gaseous PtMe3(NH2) (name: amidotrimethylplatinum) was studied in ωB97M-V without VV10//ωB97X-D3(BJ) (remark: not checked against measurements), where its mean static electronic polarizability ⟨α⟩ equals 14.0 Å^3. gaseous Sc(NMe2)2(OH) (name: bis(dimethylamido)(hydroxo)scandium) was studied in ωB97M-V without VV10//ωB97X-D3(BJ) (remark: not checked against measurements), where its mean static electronic polarizability ⟨α⟩ equals 16.8 Å^3.